Computed values

At the r2SCAN level, the 20 O atoms (those within 4 Å of the defect) at an O vacancy with one H 3.6 Å away (charge -1; as H on metal; the missing O was bonded to 2 In, 1 Ga and 1 Zn; the metals nearest to the vacant site are Zn at 1.8 Å, In at 1.8 Å, Zn at 2.5 Å, In at 2.7 Å and In at 3.5 Å) in a-In–Ga–Zn–O with cation ratio In:Ga:Zn = 4:1:1 (remark: not checked against measurements; a learned potential made the glass; it may ionize in a larger cell; metals trap two of the electrons, and in HSE06 such forms are almost never as stable as charge +1; without the cell's charged background, about 0.2 eV higher per unit of positive charge) shows a mean initial-state O 1s binding-energy shift (relative to the same atoms without the defect) of -0.02 eV. At the r²SCAN+rVV10 level, layered hexagonal Zn₀.₆₇Mg₀.₃₃O, held flat, with Sc substituted on 8.33% of cation sites and 4.17% of cation sites left vacant for charge compensation (no applied stress, one SQS realization with cell contents Zn₂₆Mg₁₆Sc₄O₄₈) (remark: not checked against measurements) shows a lattice constant a of 3.454 Å and a lattice constant c of 4.351 Å. According to HSE06, an O vacancy near the interface of amorphous SiO2 on β-Ga2O3(-201) (1.0 Å into the β-Ga2O3 from interface 1, at a site bonded to 3 Ga) (remark: one site in one model; a metastable level; this method missed its lab check; includes rebonding) has a vertical level above valence band of β-Ga2O3 (charge +2 to +1) of 4.39 eV, a relaxation energy after the vertical transition (charge +2 to +1) of 1.76 eV, a vertical level above valence band of β-Ga2O3 (charge +1 to +2) of 0.60 eV, a relaxation energy after the vertical transition (charge +1 to +2) of 2.03 eV and a mass-weighted displacement ΔQ between the charge states (+2/+1) of 12.1 amu^½ Å. According to r²SCAN+rVV10, the reaction AlCH3(g) → AlCH3* (adsorption of a growth species) on hydrogen-covered AlN(0001̄) (H on three of every four top atoms, 1.00 nm² cell) (remark: includes a rearrangement of the surface; its k-points omit Γ, so the gap may be too wide) has a highest occupied level of the slab (with the molecule adsorbed, relative to vacuum) of -3.88 eV and a lowest unoccupied level of the slab (with the molecule adsorbed, relative to vacuum) of -2.16 eV. According to HSE06, a vanadium substitutional on magnesium in MgO (magnesium oxide) (Fm3̄m, #225) (total magnetic moment 1 μB for q = +2 and 2 μB for q = +1) has a mass-weighted displacement ΔQ between the charge states (+2/+1) of 1.19 amu^½ Å and a largest displacement of an atom between the charge states (+2/+1) of 0.15 Å. According to rev-vdW-DF2 on r²SCAN+rVV10 geometries, the reaction Hf-O + H2 → Hf-H + H-O of one molecule with one Hf-O bond in HfAl₂O₅ glass (for one 2 Å bond chosen as representative, with 7 O around the Hf under attack and 1 Al plus 2 Hf around the leaving O, at 103° and 121° to the bond) (remark: not checked against measurements; a learned potential made the glass; the search is unsure in glasses with a metal) has an energy of the molecule beside the bond before it reacts (relative to the free gas and the empty glass) of 0.89 eV. According to rev-vdW-DF2, a parallel-oriented MoS₂ bilayer during a lateral shift of its top layer from AbA BcB to AbA CaC stacking (out-of-plane pressure of 2 GPa, stacking labeled bottom to top, anions in uppercase) (remark: not checked against measurements) has a peak interlayer shear stress of 900 MPa. At the r2SCAN level, a Ga atom (bonded to 4 O at 1.81 to 1.99 Å) in a-In–Ga–Zn–O with cation ratio In:Ga:Zn = 3:2:1 (undefected host, quenched structure no. 3) (remark: such values missed their lab check; a learned potential made the glass) shows a quadrupole coupling C_Q of ⁷¹Ga of -28.8 MHz and a field-gradient asymmetry η of 0.58. According to G0W0@ωB97X-D3(BJ)//ωB97X-D3(BJ), gaseous GaH2(NH2) (name: amidodihydridogallium) (remark: not checked against measurements) has a binding energy of occupied level 8 (counted from the highest, with levels of like energy grouped) of 26.9 eV. At the RPBE on r²SCAN geometries level, K_i in amorphous ZrB₂ (relaxed from the largest voids, site-averaged) (remark: the same calculation in r2SCAN missed its lab check; a learned potential made the glass; single hops understate the barrier to diffusion) shows a barrier of the easiest single hop of 2.83 eV and a solution energy at the easiest hop's saddle (against bulk K) of 7.26 eV. According to RPBE//rev-vdW-DF2, Al(CH₃)₃* on Ru(0001) bearing 3.1 pre-adsorbed N,N′-dimethylacetamidinate (Me-amd) ligands per nm² (1.59 nm² cell, Me-amd: N,N'-dimethylacetamidinate) (remark: the same calculation in rev-vdW-DF2 missed its lab check on clean surfaces; a pose with a barely broken bond is lower; an adsorbed state may be short-lived; it may split as it lands) has an adsorption energy (negative if bound) of 0.27 eV. At the harmonic transition-state theory on r²SCAN+rVV10//rev-vdW-DF2 level, breakdown of RhCl(CO)₂* into RhCl(CO)* and CO* on an Rh(111) surface carrying a preadsorbed Zn layer of 15.9 atoms per nm² (surface cell area 1.01 nm²) (remark: the same calculation in rev-vdW-DF2 missed its lab check on clean surfaces' barriers; the slab's lower magnetic state isn't used; may be too fast, as any rise to the separated fragments isn't counted) shows a log10 of the reaction probability per collision from the gas (300 °C) of 0.0. At the PBEsol at r²SCAN's lattice level, the tin–carbon complex (Sn_C–Cᵢ) in C (carbon) (Fd3̄m, #227) (charge +1, Cs symmetry, local vibrational mode: the highest of 4 found about its light atoms) (remark: the defect has a further local mode, which wasn't calculated) shows a harmonic wavenumber of 1905 cm-1. At the r²SCAN+rVV10 level, Mo/Ir(111) (single Mo adatom, 0.25 ML C) (remark: the added element's arrangement is assumed) shows a distance to the nearest C atom (at the easiest hop's saddle) of 2.01 Å, a height above the clean surface's outermost atom (at the easiest hop's saddle) of 1.00 Å, a Bader charge (at the easiest hop's saddle) of 1.07 e and a magnitude of its Hirshfeld spin moment (at the easiest hop's saddle) of 2.13 μB. According to r²SCAN ΔSCF on r²SCAN+rVV10 geometries, an O atom (in ClMoO2; bonded to Mo, and to W of the surface) of reacted MoO2Cl2 (split into ClMoO2 (on W) and Cl (on W)) on half-monolayer (2×1) phase of O in triply coordinated sites on W(110) (areal coverage of 0.88 per square nanometer) (remark: not checked against measurements; other products may be lower) has a core-level O 1s binding-energy shift (relative to O bonded to Mo in gaseous MoO2Cl2, after adding the adsorbate-free surface's work function) of -2.93 eV, an initial-state part of the O 1s shift (relative to O bonded to Mo in gaseous MoO2Cl2, after adding the adsorbate-free surface's work function) of 0.06 eV and a final-state (screening) part of the O 1s shift (relative to O bonded to Mo in gaseous MoO2Cl2, after adding the adsorbate-free surface's work function) of -2.99 eV. At the r²SCAN+rVV10 level, the reaction Al-O + HF → Al-F + H-O of one molecule with one Al-O bond in amorphous MgAl2O4 (at one 1.77 Å bond picked as typical, with the attacked Al bonded to 4 O, and the leaving O to 1 Al and 3 Mg at angles of 104°, 115° and 128° to the bond) (remark: this method missed its lab check on reaction energies; a learned potential made the glass; other bonds change too; the search is unsure in glasses with a metal; the molecule falls apart with no barrier; the attacked bond doesn't fully break) shows a free energy of reaction (each gas at 1 bar, 25 °C) of 0.05 eV, a free energy of reaction (each gas at 1 bar, 400 °C) of 0.64 eV and a free energy of reaction (each gas at 1 bar, 900 °C) of 1.40 eV. At the r²SCAN+rVV10 level, the band of the O-C stretch of CH3 bonded to O (mixed with the Si-O stretch of O bonded to C and Si; 2 modes per cell) at the reacting site after the step Si-H* + SiPh(OMe)3 → Si-SiPh(OMe)2* + MeOH on Si(100)-(2×1), with one H on each dimer atom (1.2 nm² cell) (remark: not checked against measurements; the product may have lower forms) shows an infrared intensity (per cell, field normal to the surface) of 38 km/mol. According to r²SCAN ΔSCF on r²SCAN+rVV10 geometries, an N atom (in a molecule with no bond to the surface; bonded to 2 C and Si; accepting an H bond from N; one of 2 alike) of intact adsorbed SiH2(NEt2)2 on (0001)-oriented β-Si₃N₄ with surface concentrations of 6.0 × 10¹⁴ NH₂/cm² and 6.0 × 10¹⁴ NH/cm² (areal coverage of 0.67 per square nanometer) (remark: its lab check passed, but had no case like this) has a core-level N 1s binding energy (from the vacuum level of the adsorbate-free surface, calibrated to one measured line) of 402.72 eV, a core-level N 1s binding-energy shift (relative to the substrate's own line) of 2.30 eV, an initial-state part of the N 1s shift (relative to the substrate's own line) of 1.62 eV and a final-state (screening) part of the N 1s shift (relative to the substrate's own line) of 0.68 eV. According to HSE06, the indium–magnesium complex (InGa–MgGa) in β-gallium oxide (charge +1, spin 1, on the Ga site with 6 O at a mean 2.00 Å and the Ga site with 6 O at a mean 2.00 Å, about C1 symmetry, nucleus: Ga with 6 O at 1.93 to 2.10 Å, 4.93 Å from the atom with the most spin) (remark: the isotropic part lacks core polarization) has an isotropic ⁶⁹Ga hyperfine coupling a of -20.4 MHz and an axial ⁶⁹Ga hyperfine coupling b (A∥ = a + 2b) of 0.21 MHz. At the r2SCAN level, an O atom (bonded to 2 In and 1 Zn at 1.93 to 2.11 Å) in a-In–Ga–Zn–O with cation ratio In:Ga:Zn = 2:1:2 (undefected host, quenched structure no. 6) (remark: such values missed their lab check; a learned potential made the glass) shows a quadrupole coupling C_Q of ¹⁷O of 6.02 MHz and a field-gradient asymmetry η of 0.61. At the r²SCAN+rVV10 level, a C atom (in a molecule with no bond to the surface; bonded to 3 H and C; one of 3 alike) of intact adsorbed (2,4-dimethylpentadienyl)(ethylcyclopentadienyl)ruthenium on amorphous Al2O3 with 7.2 OH per nm² (coverage 0.90 per nm²) (remark: one small patch, and a learned potential made the glass; the surface is metastable, as it has a lower form) shows a bond length C-H of 1.09 Å, a bond length C-C of 1.53 Å and a height above the adsorbate-free surface's top heavy atom of 0.7 Å. At the r²SCAN ΔSCF level, an O atom (neighbours Zn at 1.92 Å (which has 3 O), In at 2.07 Å (6 O), In at 2.14 Å (4 O); 2.65 Å from the defect) at an O vacancy with one H 2.2 Å away (charge -1; as H on metal; the missing O was bonded to 2 In and 1 Ga; the metals nearest to the vacant site are In at 1.4 Å, In at 1.9 Å, Ga at 2.9 Å, Zn at 3.0 Å and Ga at 3.1 Å) in amorphous InGaZnO₄ with a low mass density of 5.53 g cm⁻³ (remark: not checked against measurements; a learned potential made the glass; it may ionize in a larger cell; metals trap two of the electrons, and in HSE06 such forms are almost never as stable as charge +1; without the cell's charged background, about 0.2 eV higher per unit of positive charge) shows a core-level O 1s binding-energy shift (relative to its element's mean in the defect-free film) of -1.00 eV. According to r2SCAN, a Si vacancy near the interface of SiO₂ on the (112̄0) face of 4H-SiC (site coordinated to 4 C in the 4H-SiC layer, at a distance of 5.3 Å from interface 1) (remark: one site in one model; one charge is only metastable; the same calculation in HSE06 missed its lab check) has a transition level above valence band of 4H-SiC (-3/-4) of 2.91 eV. According to HSE06-D3(BJ)//r²SCAN+rVV10, the reaction O-SiH2(NEt2)* + O3 → O-SiH(NEt2)(OOOH)* (oxidant's insertion; following O-H* + SiH2(NEt2)2 → O-SiH2(NEt2)* + HNEt2; the grafted Si is bonded to one O of the surface) on α-cristobalite SiO2(101) with 4.9 single silanols per nm² (1.63 nm² cell) (remark: not checked against measurements) has an adsorption energy before reaction (negative if bound) of -0.17 eV, a reaction energy (from the separated reactants to the product) of -3.62 eV and a reaction energy (from the separated reactants to the product, at the best site found) of -3.92 eV.